First-principles data

1. [Ce(C6H6O7)(H2O)5]²⁺(aq), square antiprismatic, singlet, ligand bound by 1 alcohol O and 2 carboxyl O, protonated at carboxyl O ×2; ligand, in any protonation state: citrate: ωB97M-V/SMD//B3LYP-D4 with no outer waters Ce IAO atomic charge 1.47 e, IAO-based charge of coordinated citrate -0.51 e, mean IAO fragment charge per aquo ligand 0.21 e, highest IAO charge on any H atom 0.439 e